First-principles data

Fe-Co-Ni compound FeCoNi (Imm2) by WC -> average DOS within approximately ±0.2 eV of the Fermi level 1.134 states/eV per atom, mean Fermi velocity ⟨v_F⟩ 2.444 10⁵ m/s, spin polarization ratio near the Fermi energy -64.90 %, largest atomic spin magnetic moment 2.523 Bohr magnetons
Rh-Cu compound RhCu (P-6m2) by PBE+SOC -> average DOS within approximately ±0.2 eV of the Fermi level 1.454 states/eV per atom, mean Fermi velocity ⟨v_F⟩ 2.583 10⁵ m/s, largest atomic spin magnetic moment 0.000 Bohr magnetons
AuGaTe2 (R3m), on the lattice of AuInTe2 by PW91 (remark: doubtful) -> average DOS within approximately ±0.2 eV of the Fermi level 0.254 states/eV per atom
Ag6ZnSn (Pmm2), at 2.5 GPa by r2SCAN meta-GGA -> average DOS within approximately ±0.2 eV of the Fermi level 0.316 states/eV per atom
murashkoite (FeP), -3% biaxial strain in the (010) plane, other dimensions held by GGA-PBE (remark: doubtful) -> average DOS within approximately ±0.2 eV of the Fermi level 0.328 states/eV per atom, E_strained − E_unstrained 37.52 meV per atom
B2 CoFe (Pm-3m) by GGA-PBE -> average DOS within approximately ±0.2 eV of the Fermi level 0.646 states/eV per atom, mean Fermi velocity ⟨v_F⟩ 4.163 10⁵ m/s, spin polarization ratio near the Fermi energy -52.71 %, largest atomic spin magnetic moment 2.821 Bohr magnetons; vs experiment: ordered moment 2.9 μB (for Fe, ordered alloy, neutron diffraction and magnetometer)
CoNi3GeSi3 (Pm), +1% biaxial strain in the (001) plane by GGA-PBE (remark: doubtful: the average over energy may be far from the value at the Fermi level itself, and can even change the other way) -> average DOS within approximately ±0.2 eV of the Fermi level 0.290 states/eV per atom
titanium platinum telluride TiPtTe4 (P2/m) by GGA-PBEsol -> average DOS within approximately ±0.2 eV of the Fermi level 0.600 states/eV per atom, largest atomic spin magnetic moment 0.001 Bohr magnetons
PbSiCSn (Pmm2) by GGA-PBE -> average DOS within approximately ±0.2 eV of the Fermi level 0.266 states/eV per atom, mean Fermi velocity ⟨v_F⟩ 8.869 10⁵ m/s
YGa2 (P6/mmm) by GGA-PBEsol -> average DOS within approximately ±0.2 eV of the Fermi level 0.416 states/eV per atom, polycrystalline shear modulus in the Voigt-Reuss-Hill approximation 58.64 GPa, Young's modulus E in the Hill approximation 141.8 GPa, elastic stiffness coefficient c11 190.0 GPa, elastic stiffness coefficient c12 54.18 GPa, elastic stiffness coefficient c13 46.91 GPa
Zr-Cu compound Zr3Cu (Pm-3m), -1.5% uniaxial strain along [111] by revPBE -> average DOS within approximately ±0.2 eV of the Fermi level 1.282 states/eV per atom, mean Fermi velocity ⟨v_F⟩ 2.770 10⁵ m/s, E_strained − E_unstrained 1.181 meV per atom, uniaxial normal stress (compression negative) -1.160 GPa
TaWSSe3 (P3m1), +1.5% biaxial strain in the (0001) plane, other dimensions held by PBE+D3(BJ) -> average DOS within approximately ±0.2 eV of the Fermi level 0.446 states/eV per atom, E_strained − E_unstrained 6.462 meV per atom, half-trace of the in-plane stress tensor (compression negative) 3.409 GPa
GePb3C3Sn (Pmm2), -1.5% uniaxial strain along [100] by GGA-PBEsol -> average DOS within approximately ±0.2 eV of the Fermi level 0.202 states/eV per atom
layered perovskite Sr2MoO4 (I4/mmm), at 3 GPa by GGA-PBE -> average DOS within approximately ±0.2 eV of the Fermi level 0.344 states/eV per atom
Co-Ag-Cu compound Co5Ag2Cu (P3m1), -2.25% biaxial strain in the (0001) plane by GGA-PBEsol -> average DOS within approximately ±0.2 eV of the Fermi level 0.794 states/eV per atom, spin polarization ratio near the Fermi energy -59.67 %, largest atomic spin magnetic moment 1.629 Bohr magnetons, E_strained − E_unstrained 17.03 meV per atom, half-trace of the in-plane stress tensor (compression negative) -10.42 GPa
indium gallium telluride InGaTe2 (P4/mmm) by PW91 -> average DOS within approximately ±0.2 eV of the Fermi level 0.474 states/eV per atom
Co4HfZrNi4 (Cmmm) by GGA-PBEsol -> average DOS within approximately ±0.2 eV of the Fermi level 1.017 states/eV per atom, spin polarization ratio near the Fermi energy -51.59 %, largest atomic spin magnetic moment 1.496 Bohr magnetons
WC-type NbN, -1% uniaxial strain along [0001] by GGA-PBEsol -> average DOS within approximately ±0.2 eV of the Fermi level 0.127 states/eV per atom, E_strained − E_unstrained 2.726 meV per atom, uniaxial normal stress (compression negative) -7.796 GPa
B2 InTe by DFT-LDA (remark: doubtful) -> average DOS within approximately ±0.2 eV of the Fermi level 0.558 states/eV per atom, relative total energy (I4/mcm phase taken as zero) 160.0 meV per atom
zirconium titanium vanadium silicide ZrTiV2Si4 (Pmm2) by AM05 -> average DOS within approximately ±0.2 eV of the Fermi level 0.597 states/eV per atom
nickel aluminum bismuth antimonide Ni4Al2BiSb (Pm) by AM05 -> average DOS within approximately ±0.2 eV of the Fermi level 0.476 states/eV per atom
rock-salt SnSb by optB86b-vdW (remark: doubtful: the k-mesh, or the interpolation on it, may be too coarse) -> average DOS within approximately ±0.2 eV of the Fermi level 0.478 states/eV per atom, mean Fermi velocity ⟨v_F⟩ 13.01 10⁵ m/s
Li2NF (P-6m2), at 10 GPa by GGA-PBEsol -> average DOS within approximately ±0.2 eV of the Fermi level 0.096 states/eV per atom
Be-Fe-Ni compound BeFeNi2 (P4/mmm) by optB88-vdW -> average DOS within approximately ±0.2 eV of the Fermi level 0.525 states/eV per atom, spin polarization ratio near the Fermi energy -24.37 %, largest atomic spin magnetic moment 2.614 Bohr magnetons